Calculated properties

crystal	symmetry	system	functional	remark	result
Ti5Al11	Pmm2	-	rSCAN	doubtful: it includes the strain energy of another functional's geometry	formation energy from the elements -0.20 eV per atom
WC-type tantalum nitride	-	F incorporated on the N sublattice, 1 out of 18	r²SCAN+rVV10	-	electronic density of states near the Fermi level (within about 0.4 eV) 0.150 states/eV per atom
BiAs3S6	P21/m, No. 11	-	PET-OMAD-S+D3(BJ) (machine-learned potential)	-	isotropic shear modulus μ (Hill approximation) 20.17 GPa; Young's modulus E in the Hill approximation 52.72 GPa; ν_VRH 0.307
Sr2IrIn2	C2/m, No. 12	-	HSE06	-	calculated electronic band gap 0.00 eV